Formula & Space group & Theory & Remark & Most negative phonon frequency [cm^-1] & Maximum phonon wavenumber [cm^-1] & Maximum longitudinal phonon frequency at the Gamma point [cm^-1] \\
\hline
Be$_2$PbTl$_2$F$_8$ & R$\bar{3}$m & r2SCAN+rVV10 & has imaginary modes & -46 & 879 & 879 \\